compound, space group, theory, result
rhombohedral Ta₂Mn₃Al, R3̄m, r2SCAN meta-GGA, magnetisation μ_0M computed with the r²SCAN functional 0.00 T
tetragonal Fe₅B₂P, I4/mcm, r2SCAN meta-GGA, magnetisation μ_0M computed with the r²SCAN functional 1.66 T; self-consistent r2SCAN energy-product limit 283 kJ/m³